| Crystal | System | Method | Remark | Shortest Cu–Cu bond length [angstrom] | Length of the longest copper–copper bond [angstrom] | Substrate–adsorbate bond distance d(Cu–C) [angstrom] | Substrate–adsorbate bond distance d(Cu–Al) [angstrom] |
|---|---|---|---|---|---|---|---|
| bare Cu(110) slab | surface Cu atom (bonded to 7 Cu, and to C and Al of the adsorbate; 0.1 Å above the adsorbate-free surface's top heavy atom; one of 2 alike) beside the adsorbed product of the step AlMe3 → AlMe2* + Me*, adsorbed at a surface density of 0.93 × 10¹⁴ per cm² | r²SCAN+rVV10 | the product may have lower forms | 2.49 | 2.56 | 2.27 | 2.49 |